Computed values

Crystal & System & Theory & Remark & Result \\
\hline
α-quartz SiO$_2$(10-10) slab with vicinal silanols at 7.6 per nm² & band of the O-H stretch of hydrogen-bonded OH bonded to Hf and Si (the lower in wavenumber of 2 such; one mode per cell) at the reacting site after the step O-H* + HfCl4 → O-HfCl3* + HCl, computational cell 1.3 nm² in area & r2SCAN+rVV10 & such values missed their lab check in r2SCAN+rVV10; the product may have lower forms & harmonic vibrational wavenumber ν̃ 3365 cm⁻¹; harmonic wavenumber ν̃ of the deuterated analogue (D instead of H) 2453 cm⁻¹ \\
m-ZrO$_2$ & Ge$_{\mathrm{Zr}}$ center, uncharged & PBEsol (partly with r2SCAN force constants) + T-matrix & not checked against measurements; the host's anharmonic force constants fit less well than usual & lowest frequency of resonant phonon scattering, identified from phase shifts, sharp or broad 6.6 THz \\